DFT results

At the r2SCAN molecular dynamics level, the recoil ejection of GeH2SiF3 from the surface of (100)-oriented Si0.5Ge0.5 (2×1 reconstruction, starting termination of one H per dimer atom, subsequent HF uptake of 4.9 nm⁻²) (GeH2SiF3 launched as a whole with 4.507 eV along the outward normal, its Ge having 1 bond to surface Si and lying 1.66 Å below the outermost atom, 1.22 nm² surface cell, T = 0 K, single trajectory) (remark: may be off, as the trajectory didn't conserve energy well) shows a highest force resisting detachment of GeH2SiF3 from the surface of 1.90 eV/Å, a GeH2SiF3 rise at max. force of 1.06 Å, a polar ejection angle θ of GeH2SiF3 at the moment of escape of 48 deg, a lateral kinetic energy of GeH2SiF3 as it clears the surface of 0.40 eV, a ro-vibrational KE of GeH2SiF3 upon detachment from the surface of 0.22 eV and an E_kin of the slab at the instant the ejected GeH2SiF3 clears the surface of 0.47 eV.